Calculated properties

Within hybrid DFT (HSE06), Os_Si in beta-N4Si3 (charge state +2, S = 1, approximately Cs symmetry) (remark: the ground state is unsure) is found to have a net spin magnetization summed over all N sites of 0.87 electrons, a net spin magnetization summed over all Os sites of 1.04 electrons and a net spin magnetization summed over all Si sites of 0.09 electrons.